Simulation summary

r²SCAN run on ScCo (space group Pm-3m), Ti substituting for Sc, 1 in 16 (remark: doubtful) finished: substitutional energy = -0.37 eV